DFT results

LiNbO3 (C2/m) by DFT-LDA -> total energy with respect to the R-3c structure 44.51 meV atom⁻¹